First-principles data

a (10-10)-oriented 2H-AsIn surface (t_film = 18.7 Å) was studied in GGA-PBEsol, where its conduction band minimum below the vacuum level equals 4.55 eV. Measurements on AsIn (zincblende, F-43m) find an electron affinity of 4.9 eV (298 K). The (110) surface of GeSiO4 in C2221 (5.1 Å film) was studied in GGA-PBE, where its conduction band minimum below the vacuum level equals 4.24 eV. An isolated sheet of orthorhombic I2Pb in Cmce (2L) was studied in DFT-LDA, where its conduction band minimum below the vacuum level equals 4.21 eV. Within DFT-LDA, an isolated sheet of trigonal IPZr in P3m1 (2L) (remark: doubtful) is found to have a conduction band minimum below the vacuum level of 5.97 eV.